Crystal & Space group & System & Method & Mean nearest-neighbour distance [angstrom] & Height difference between the highest and lowest nuclei in the film [angstrom] & min. internuclear distance [angstrom] \\
\hline
Hf2Pd & I4/mmm & (100) surface, 8.2 Å film & DFT-PBEsol & 2.777 & 6.305 & 2.738 \\
alpha-Hf(101̄0) slab & - & d_slab = 8.2 Å & DFT-PBEsol & 3.038 & 6.182 & 3.036 \\